DFT results

compound & space group & theory & ⟨q_Bader⟩(Cm) [e] & avg. Bader charge (Sb) [e] & avg. Bader charge (O) [e] \\
\hline
CmSb3O9 & Cmcm & r²SCAN & 2.29 & 3.11 & -1.29 \\